tetragonal CaPdF<sub>4</sub> [I4/mcm] | r²SCAN | theoretical density: 4.59 g/cc | signed distance to the hull of all other phases (positive above): 8 meV atom⁻¹ | cohesive energy of the solid: 4.44 eV atom⁻¹; vs experiment: density = 4.58 g/cm³ (KBrF4 type, X-ray)
monoclinic La<sub>4</sub>Mg<sub>3</sub>O<sub>9</sub> [Cc] | r²SCAN | theoretical density: 5.60 g/cc | signed distance to the hull of all other phases (positive above): 204 meV atom⁻¹ | cohesive energy of the solid: 6.11 eV atom⁻¹
orthorhombic BaLaAlO<sub>4</sub> [P2<sub>1</sub>2<sub>1</sub>2<sub>1</sub>] | r²SCAN | theoretical density: 5.83 g/cc | signed distance to the hull of all other phases (positive above): -12 meV atom⁻¹ | cohesive energy of the solid: 6.40 eV atom⁻¹
Ag2HgSe2 [C2/m] | r2SCAN+rVV10 | theoretical density: 7.77 g/cc | signed distance to the hull of all other phases (positive above): 28 meV atom⁻¹ | cohesive energy of the solid: 2.65 eV atom⁻¹
ZrVW [Imma], no spin | r²SCAN | theoretical density: 10.34 g/cc | cohesive energy of the solid: 6.18 eV atom⁻¹ | electronic DOS g(E<sub>F</sub>): 1.23 per eV per atom
trigonal PrIrBr [P-3m1] | r2SCAN+D4 | theoretical density: 7.97 g/cc | signed distance to the hull of all other phases (positive above): -2 meV atom⁻¹ | electronic DOS g(E<sub>F</sub>): 0.31 per eV per atom
rhombohedral InGeSe<sub>3</sub> [R-3] | vdW-DF3-opt2 | theoretical density: 5.52 g/cc | signed distance to the hull of all other phases (positive above): -34 meV atom⁻¹
CdZn3Se4 [P-43m] | r2SCAN+rVV10 | theoretical density: 5.43 g/cc | signed distance to the hull of all other phases (positive above): 13 meV atom⁻¹ | cohesive energy of the solid: 2.93 eV atom⁻¹
hexagonal ReB<sub>2</sub> | r²SCAN | theoretical density: 12.68 g/cc | signed distance to the hull of all other phases (positive above): -91 meV atom⁻¹ | cohesive energy of the solid: 7.03 eV atom⁻¹ | electronic DOS g(E<sub>F</sub>): 0.20 per eV per atom; vs experiment: density = 12.669 g/cm³ (X-ray)
rhombohedral Pb<sub>2</sub>SbI [R-3m] | r2SCAN+rVV10 | theoretical density: 7.74 g/cc | signed distance to the hull of all other phases (positive above): -24 meV atom⁻¹ | cohesive energy of the solid: 2.94 eV atom⁻¹
tetragonal TiSb<sub>2</sub> [I4/mcm] | r2SCAN+rVV10 | theoretical density: 7.53 g/cc | signed distance to the hull of all other phases (positive above): -50 meV atom⁻¹ | cohesive energy of the solid: 3.95 eV atom⁻¹ | electronic DOS g(E<sub>F</sub>): 0.18 per eV per atom
monoclinic Hf<sub>2</sub>Nb<sub>2</sub>C<sub>3</sub> [C2/m] | r²SCAN | theoretical density: 10.22 g/cc | signed distance to the hull of all other phases (positive above): 19 meV atom⁻¹ | cohesive energy of the solid: 7.79 eV atom⁻¹ | electronic DOS g(E<sub>F</sub>): 0.30 per eV per atom